| compound | space group | case | functional | result |
|---|---|---|---|---|
| titanium palladium silicide Ti<sub>2</sub>PdSi<sub>2</sub> | P4/mbm, No. 127 | (100) face, 9.3 Å thick film | MS-B86bl | WF 3.6 eV |
| lead tin sulfide Pb<sub>2</sub>SnS<sub>3</sub> | Pmmn, No. 59 | (100) face, 12.4 Å thick film | DFT-PBEsol | electron affinity (EA) 3.6 eV |